Calculated properties

r2SCAN+rVV10 run on Cd3MnTe4 [#25] finished: bulk elastic modulus = 43 GPa